Formula	Case	Theory	Remark	Result
amorphous oxide with a metal composition of In:Ga:Zn = 1:4:1	Ga atom (bonded to 4 O; 3.50 Å from the defect) at an O vacancy holding two H (charge 0; as two H on metals; the missing O was bonded to 2 Ga and 1 Zn; nearest metals Ga at 1.8 Å, Ga at 2.4 Å, Zn at 2.6 Å, Ga at 3.0 Å and Ga at 3.6 Å)	r2SCAN meta-GGA	such values missed their lab check; a learned potential made the glass; includes a lasting rearrangement of the glass	C_Q(⁷¹Ga) 9.2 MHz; asymmetry η$_{Q}$ of the quadrupole coupling tensor 0.35
amorphous oxide with a metal composition of In:Ga:Zn = 1:1:2	Ga atom (bonded to 4 O at 1.79 to 1.92 Å), undefected host, quenched structure no. 7	r2SCAN meta-GGA	such values missed their lab check; a learned potential made the glass	C_Q(⁷¹Ga) 27.1 MHz; asymmetry η$_{Q}$ of the quadrupole coupling tensor 0.87
Ga-Zn-O in the amorphous phase (Ga:Zn at. ratio 2:1)	Ga atom (bonded to 4 O; 3.86 Å from the defect) at an O vacancy (charge +2; the missing O was bonded to 2 Ga and 1 Zn; nearest metals Zn at 2.2 Å, Ga at 2.9 Å, Ga at 3.4 Å, Ga at 3.4 Å and Zn at 3.4 Å)	HSE06 on r2SCAN geometries	such values missed their lab check; a learned potential made the glass; includes a lasting rearrangement of the glass	C_Q(⁷¹Ga) -23.4 MHz
non-crystalline Ga$_{2}$O$_{3}$	Ga atom (bonded to 4 O; 2.90 Å from the defect) at interstitial H (charge -1; as H on metal; nearest metals Ga at 1.6 Å, Ga at 2.8 Å, Ga at 2.9 Å, Ga at 3.0 Å and Ga at 3.2 Å)	r2SCAN meta-GGA	such values missed their lab check; a learned potential made the glass; usually not the lowest form at this charge	C_Q(⁷¹Ga) 33.9 MHz; asymmetry η$_{Q}$ of the quadrupole coupling tensor 0.26
amorphous Ga-Zn oxide (Ga:Zn = 1:1)	Ga atom (bonded to 5 O; 3.90 Å from the defect) at interstitial H (charge +1; as a hydroxyl; nearest metals Ga at 2.3 Å, Zn at 2.4 Å, Zn at 2.5 Å, Ga at 2.7 Å and Ga at 2.8 Å)	r2SCAN meta-GGA	such values missed their lab check; a learned potential made the glass	C_Q(⁷¹Ga) -13.9 MHz; asymmetry η$_{Q}$ of the quadrupole coupling tensor 0.68
amorphous oxide with a metal composition of In:Ga:Zn = 3:2:1	Ga atom (bonded to 5 O; 2.69 Å from the defect) at interstitial H (charge +1; as a hydroxyl; nearest metals Ga at 2.4 Å, In at 2.6 Å, Ga at 2.7 Å, Ga at 2.7 Å and In at 3.2 Å)	r2SCAN meta-GGA	such values missed their lab check; a learned potential made the glass	C_Q(⁷¹Ga) 16.6 MHz; asymmetry η$_{Q}$ of the quadrupole coupling tensor 0.69
Ga-Zn-O in the amorphous phase (Ga:Zn at. ratio 5:1)	Ga atom (bonded to 4 O at 1.83 to 1.88 Å), undefected host, quenched structure no. 4	r2SCAN meta-GGA	such values missed their lab check; a learned potential made the glass	C_Q(⁷¹Ga) -14.4 MHz; asymmetry η$_{Q}$ of the quadrupole coupling tensor 0.65
amorphous oxide with a metal composition of In:Ga:Zn = 2:1:1	Ga atom (bonded to 4 O; to 5 O without the defect; 2.24 Å from the defect) at an O vacancy (charge 0; the missing O was bonded to 1 In and 2 Ga; nearest metals In at 1.6 Å, Ga at 1.7 Å, Ga at 2.2 Å, Zn at 3.4 Å and Zn at 3.5 Å)	LAK on r2SCAN geometries	such values missed their lab check; a learned potential made the glass	C_Q(⁷¹Ga) 31.3 MHz
amorphous oxide with a metal composition of In:Ga:Zn = 1:3:2	Ga atom (bonded to 4 O; to 5 O without the defect; 2.30 Å from the defect) at an O vacancy (charge 0; the missing O was bonded to 2 Ga and 2 Zn; nearest metals Zn at 1.5 Å, Ga at 1.5 Å, Zn at 2.3 Å, Ga at 2.3 Å and Ga at 3.5 Å)	HSE06 on r2SCAN geometries	such values missed their lab check; a learned potential made the glass	C_Q(⁷¹Ga) 21.9 MHz
In-Ga-O in the amorphous phase (In:Ga at. ratio 1:5)	Ga atom (bonded to 4 O; 4.00 Å from the defect) at an O vacancy with one H 2.8 Å away (charge -1; as H on metal; the missing O was bonded to 3 Ga; the metals nearest to the vacant site are Ga at 1.5 Å, Ga at 1.7 Å, Ga at 2.2 Å, Ga at 3.2 Å and Ga at 3.3 Å)	HSE06 on r2SCAN geometries	such values missed their lab check; a learned potential made the glass; metals trap two of the electrons, and in HSE06 such forms are almost never as stable as charge +1	C_Q(⁷¹Ga) 30.0 MHz
In-Ga-O in the amorphous phase (In:Ga at. ratio 2:1)	Ga atom (bonded to 5 O; 3.78 Å from the defect) at an O vacancy (charge +2; the missing O was bonded to 2 In and 1 Ga; nearest metals Ga at 2.6 Å, In at 2.6 Å, In at 2.8 Å, In at 3.2 Å and In at 3.4 Å)	LAK on r2SCAN geometries	such values missed their lab check; a learned potential made the glass; includes a lasting rearrangement of the glass	C_Q(⁷¹Ga) 21.0 MHz
In-Ga-O in the amorphous phase (In:Ga at. ratio 1:2)	Ga atom (bonded to 4 O at 1.82 to 1.89 Å), undefected host, quenched structure no. 7	HSE06 on r2SCAN geometries	such values missed their lab check; a learned potential made the glass	C_Q(⁷¹Ga) -15.3 MHz